- alpha-quartz SiO$_{2}$ [P3$_{2}$21, No. 154], N–H defect pair ($\mathrm{N_{O}}$–$\mathrm{H_{i}}$), charge 0, C1 symmetry, local vibrational mode: the 3rd highest of 3, an asymmetric Si-N-Si stretch, in a phonon gap: HSE06 at r²SCAN's lattice (remark: its lab check passed, but had no case like this) ω$_{harm}$ 1019 cm^-1
- otherwise hydrogen-terminated Si(110) surface, gain peak (mostly the Ge-H stretch of GeH bonded to Si) in the infrared difference spectrum (after less before, reacting groups only, field normal to the surface, 20 cm-1 line width) of the step GeH3* → GeH* + H2(g) (at two bonded surface atoms (Si-GeH3 and Si-H)), 1.3 nm² cell: r²SCAN+rVV10 (remark: the product may have lower forms) harmonic vibrational wavenumber ν̃ 1950 cm^-1